formula	space group	case	functional	mean-field Néel temperature by the fit to orders [K]
TiV2O4	Fd-3m, no. 227	transition: Néel	r2SCAN+U fit to orders, mean field	398
Na2NiPdF6	Pc, no. 7	transition: Néel	r2SCAN+U fit to orders, mean field	364